## ZnInGaO4 (R3m), B atom occupying a Ga lattice site (BGa), ordered model, neutral
r2SCAN results
distance between B and its nearest O neighbour: 1.48 angstrom
spring constant for stretching between boron and the closest oxygen atom: 9.2 eV/Å²
B–O distance (2nd to 4th nearest O atoms): 1.55 angstrom
bond-stretching force constant between boron and each of its 2nd to 4th closest oxygen atoms: 2.3 eV/Å²
separation between boron and its 5th closest neighboring oxygen atom: 3.29 angstrom
B–O stretching force constant for the 5th nearest O atom: -0.7 eV/Å²